DFT results

r2SCAN+U, scaled to measurement predicts that Zn3In2F8 (space group C2/m) has a Mn²⁺ emission energy (r2SCAN+U) of 2.00 eV.
r2SCAN+rVV10 gives the (110) surface of LiAlTe2 (space group I-42d) an electron affinity χ from a semilocal functional of 3.32 eV and a semilocal IP of 5.85 eV.
r2SCAN+rVV10 predicts that chalcopyrite BeGeP₂ has a formation energy per atom of -0.34 eV per atom.
r2SCAN+rVV10 predicts that GaAl3Sb4 (space group P-43m) has a crystallographic density Dx of 4.56 g/cm³, a formation energy ΔEcp relative to the most competing phases of 1 meV per atom and an E_coh of 3.40 eV per atom.
r2SCAN+rVV10 predicts that hexagonal ZnNiLa (space group P6̄2m) has a magnetic moment per atom of 0.00 Bohr magnetons per atom.
the study of doping limits (r2SCAN+rVV10, against HSE06's band edges) predicts that tetragonal SnTl₂Se₅ (space group I4/mcm) has a Fermi-level limit for hole doping, measured upward from the top of the valence band of -0.34 eV.
r2SCAN predicts that hexagonal In₃MgSc₅ (space group P6₃/mcm) has a mean E_vac for a set of vacancies of 1.41 eV.
r2SCAN+U, scaled to measurement predicts that rhombohedral SnCaF₆ (space group R3̄) has a Mn²⁺ emission energy (r2SCAN+U) of 2.28 eV.
r2SCAN+rVV10 gives tetragonal Zn₇Sm₁₆CaSb₃₂ (space group I4̄2m) (remark: 4f moments left out) a magnetic moment per atom of 0.00 Bohr magnetons per atom.
r2SCAN predicts that tetragonal ZnAg₂SiTe₄ (space group I4̄) has a formation energy per atom of -0.23 eV per atom.
GLLB-SC predicts that rhombohedral CsHf₂P₃O₁₂ (space group R3̄c) has a calculated ΔEg (smallest vertical gap minus band gap, GLLB-SC) of 0.00 eV.
r2SCAN gives a (011̄1)-oriented trigonal Ta₃Sr₂NaO₉ surface (space group P3̄m1) a surface energy γ of 1.30 J m-2.
r2SCAN gives a (130)-oriented orthorhombic Hf₄BN₂ surface (space group Cmcm) an E_vac − EF of 3.57 eV.
r2SCAN+rVV10 predicts that tetragonal In₅CuSe₈ (space group P4̄2m) has a formation energy per atom of -0.63 eV per atom.
r2SCAN gives a (100)-oriented defect chalcopyrite Al₂ZnSe₄ surface an ionisation energy of 6.11 eV.
r2SCAN predicts that tetragonal Hg₂Rb₃Cl₂F₅ (space group I4/mmm) has an atomic volume of 22.0 Å³/atom.
optB88-vdW gives WSeS (space group P-3m1) a magnetic moment per atom of 0.00 Bohr magnetons per atom.
the study of adsorption in HSE06 (starting from r2SCAN's structures) gives a (100)-oriented beta-MoAg₂O₄ surface a HSE06 adsorption energy of CO of -0.43 eV.
derived from HSE06, and from the study of doping limits (r2SCAN+rVV10, against HSE06's band edges) predicts that orthorhombic ordered CdTe₀.₂₅Se₀.₇₅ (space group Pmm2) has a Fermi energy range ΔEF between the two doping limits of 2.21 eV.
r2SCAN gives tetragonal IrCo (space group I4₁/amd) a maximum local moment m_max of 1.86 μ_B, a Js of 0.86 T, a magnitude of the spin polarization at the Fermi level of 27 % and an energy of the lowest non-ferromagnetic order relative to the ferromagnetic state of 4 meV per magnetic atom.
LDA gives dilute-limit As incorporation in monoclinic Mo₂Ti₂C₃ (space group C2/m) an E_sol(As_C) of 2.33 eV, a C-site substitutional solution enthalpy of As at solute saturation of 3.61 eV and a misfit volume of substitutional arsenic on the carbon sublattice of 12.7 Å3.
PBEsol predicts that a (100)-oriented cubic ordered ScGa₀.₅Al₀.₅ surface (space group Fm3̄m) has a surface energy γ of 1.61 J m-2.
r2SCAN gives In27SbP26 (space group F-43m) a high-frequency dielectric constant ε∞ (r2SCAN) of 9.83.
PBEsol's bands and phonons, by Fröhlich's formula predicts that tetragonal TaRhO₄ (space group I4₁md) has a Fröhlich polaron coupling constant (electron or hole, whichever is larger) of 2.1.
r2SCAN+U predicts that orthorhombic NbTiYO₆ (space group Pna2₁) has a magnetic moment per atom of 0.00 Bohr magnetons per atom.
r2SCAN predicts that BiCu2O4 (space group I41/a) has a formation energy per atom of -0.94 eV per atom.
r2SCAN+rVV10 gives BiSbTe3 (space group R3m) a calculated band gap of the free-standing monolayer of 1.01 eV.
r2SCAN predicts that a (101̄1)-oriented rhombohedral Al₂Zn₃Te₆ surface (space group R3) has a surface energy γ of 0.44 J m-2.
r2SCAN+rVV10 predicts that a (010)-oriented orthorhombic Mg₂BaS₃ surface (space group Immm) has an electron affinity χ from a semilocal functional of 2.89 eV and a semilocal IP of 5.21 eV.
r2SCAN+rVV10 predicts that rhombohedral TbB (space group R3̄m) (remark: 4f levels left out) has a calculated band gap Eg of 0.00 eV.
r2SCAN predicts that the (001) surface of Y2Ni2Ga (space group Immm) (remark: on (001), with the saddle 0.59 eV below the gas) has a dissociative adsorption barrier of gas-phase N₂ (r2SCAN) of 0.00 eV.
r2SCAN predicts that trigonal Y₈O (space group P3̄m1) (non-spin-polarized) has a formation energy per atom of -0.64 eV per atom.